[PBEsol+D3] AuAg5Cl6 (R3, no. 146) (remark: doubtful: it includes the strain energy of another functional's geometry): enthalpy of formation = -0.25 eV/atom
[LDA] paraelectric LiTaO3 (remark: doubtful: it includes the strain energy of another functional's geometry): enthalpy of formation = -3.01 eV/atom; vs lab value: LiTaO3 (hexagonal, R3c): formation enthalpy = -1419.2 kJ/mol, or -2.9418 eV/atom (298 K)
[r2SCAN+rVV10] InS (C2/m, no. 12) (remark: doubtful: it includes the strain energy of another functional's geometry): enthalpy of formation = -0.74 eV/atom; vs lab value: InS (Pnnm): formation enthalpy = -138.1 kJ/mol (298.15 K)
[LDA] K2PtCl6-type Rb2WCl6 (remark: doubtful: it includes the strain energy of another functional's geometry): enthalpy of formation = -1.57 eV/atom; vs lab value: formation enthalpy = -1429 kJ/mol (single crystal, 298 K)